CuAu-I ordered InGaAs2 [P-4m2, no. 115], Ir atom occupying a Ga lattice site, spin state with total moment 0 μB for defect charge +2 and 1 μB for defect charge +1 by r²SCAN (remark: one charge would lose its carrier to a band; such barriers missed their lab check, and real ones can be far lower) -> Marcus-theory energy barrier to electron capture, initial charge +2 0.09 eV, classical h⁺ capture barrier (CCD curve crossing, q_initial = +1) 0.05 eV, Marcus-theory energy barrier to hole capture, initial charge +1 0.05 eV
diamond cubic Si [Fd-3m], Sb on Si's site next to interstitial Cl, net spin 1 μB at charge +1 and 0 μB at charge 0, in a metastable form at charge 0 by HSE06 (remark: one charge is never the lowest (negative U); the pair isn't bound at some charges; other motions may carry the capture; one vibration describes it poorly; such barriers missed their lab check, and real ones can be far lower) -> Marcus-theory energy barrier to hole capture, initial charge 0 0.25 eV
HfSiO4 [I41/amd], interstitial H, net spin 0 μB at charge +1 and 1 μB at charge 0 by HSE06 (remark: one charge is never the lowest (negative U); the carrier changes its orbital on the way; one vibration describes it poorly; from an extrapolated curve; such barriers missed their lab check, and real ones can be far lower) -> Marcus-theory energy barrier to electron capture, initial charge +1 0.52 eV, Marcus-theory energy barrier to hole capture, initial charge 0 0.27 eV
4H-SiC [P63mc], interstitial Ti, net spin 1 μB at charge +3 and 2 μB at charge +2 by HSE06 (remark: the carrier changes its orbital on the way; such barriers missed their lab check, and real ones can be far lower) -> Marcus-theory energy barrier to electron capture, initial charge +3 2.37 eV, Marcus-theory energy barrier to hole capture, initial charge +2 0.07 eV
hafnium zirconate (HfZrO4) [Pc, no. 7], Mn atom occupying a Hf lattice site, spin state with total moment 3 μB for defect charge 0 and 4 μB for defect charge -1 by r²SCAN (remark: such barriers missed their lab check, and real ones can be far lower) -> Marcus-theory energy barrier to electron capture, initial charge 0 0.46 eV
alpha-quartz silicon dioxide, O self-interstitial next to H at an interstitial site, spin-polarized, total moment 1 μB at charge state 0 and 0 μB at charge state -1, not the lowest-energy structure but a metastable one at charge state 0 by HISS (remark: other motions may carry the capture; one vibration describes it poorly; such barriers missed their lab check, and real ones can be far lower) -> Marcus-theory energy barrier to electron capture, initial charge 0 0.77 eV
baddeleyite-type hafnium dioxide, S atom occupying an O lattice site, O sublattice position coordinated by 3 Hf atoms, mean separation 2.08 Å, total spin magnetization 0 μB (charge state +6), 1 μB (charge state +5), metastable state of the +5 defect by HISS (remark: it has rearranged away from the named sites; the same atoms are lower as another defect; one charge is never the lowest (negative U); an unsure charge correction; the carrier changes its orbital on the way; such barriers missed their lab check, and real ones can be far lower) -> Marcus-theory energy barrier to electron capture, initial charge +6 0.05 eV
germanium (Ge), Se at a substitutional site, spin state with total moment 1 μB for defect charge +1 and 0 μB for defect charge 0 by HSE06 (remark: such barriers missed their lab check, and real ones can be far lower) -> Marcus-theory energy barrier to electron capture, initial charge +1 0.86 eV
β-Ga2O3 [C2/m], Te on O's site, on the O site with 3 Ga neighbours at a mean 1.91 Å, net spin 1 μB at charge +1 and 0 μB at charge 0 by HISS (remark: one charge is never the lowest (negative U); the host also self-traps holes; such barriers missed their lab check, and real ones can be far lower) -> Marcus-theory energy barrier to hole capture, initial charge 0 0.56 eV
aluminium nitride (AlN), Ru atom occupying an Al lattice site, spin state with total moment 0 μB for defect charge +1 and 1 μB for defect charge 0 by HSE06 (remark: such barriers missed their lab check, and real ones can be far lower) -> Marcus-theory energy barrier to electron capture, initial charge +1 1.34 eV, classical h⁺ capture barrier (CCD curve crossing, q_initial = 0) 1.46 eV, Marcus-theory energy barrier to hole capture, initial charge 0 1.28 eV
β-Si3N4 [P63/m], N on Si's site, net spin 1 μB at charge 0 and 0 μB at charge -1, in a metastable form at charge -1 by r²SCAN (remark: such barriers missed their lab check, and real ones can be far lower) -> Marcus-theory energy barrier to electron capture, initial charge 0 2.17 eV, Marcus-theory energy barrier to hole capture, initial charge -1 0.48 eV
Si2N2O [Cmc21], vacancy of O, net spin 0 μB at charge +2 and 1 μB at charge +1 by HISS (remark: one charge is never the lowest (negative U); such barriers missed their lab check, and real ones can be far lower) -> Marcus-theory energy barrier to electron capture, initial charge +2 0.91 eV, classical h⁺ capture barrier (CCD curve crossing, q_initial = +1) 0.00 eV, Marcus-theory energy barrier to hole capture, initial charge +1 0.00 eV
diamond (carbon), vacancy, spin state with total moment 3 μB for defect charge -1 and 2 μB for defect charge -2 by DD-r2SCAN (remark: such barriers missed their lab check, and real ones can be far lower) -> Marcus-theory energy barrier to electron capture, initial charge -1 0.59 eV
gallium(III) nitride (GaN), W at an interstitial site, spin-polarized, total moment 0 μB at charge state +4 and 1 μB at charge state +3, not the lowest-energy structure but a metastable one at charge state +3 by HISS (remark: the carrier changes its orbital on the way; such barriers missed their lab check, and real ones can be far lower) -> Marcus-theory energy barrier to electron capture, initial charge +4 0.42 eV, classical h⁺ capture barrier (CCD curve crossing, q_initial = +3) 0.18 eV, Marcus-theory energy barrier to hole capture, initial charge +3 0.12 eV
indium gallium zinc oxide (InGaZnO4) [P2/m, no. 10], H at an interstitial site next to F at an interstitial site, ordered-cation model, N↑ − N↓ equivalent to 1 μB at q = +1 and 0 μB at q = 0 by HSE06 (remark: the same atoms are lower as another defect; from an extrapolated curve; such barriers missed their lab check, and real ones can be far lower) -> Marcus-theory energy barrier to electron capture, initial charge +1 0.25 eV, classical h⁺ capture barrier (CCD curve crossing, q_initial = 0) 0.08 eV, Marcus-theory energy barrier to hole capture, initial charge 0 0.10 eV
alpha-aluminium oxide [R-3c, no. 167], Rh atom occupying an Al lattice site, spin state with total moment 0 μB for defect charge 0 and 1 μB for defect charge -1 by HSE06 (remark: such barriers missed their lab check, and real ones can be far lower) -> Marcus-theory energy barrier to electron capture, initial charge 0 0.22 eV, Marcus-theory energy barrier to hole capture, initial charge -1 2.23 eV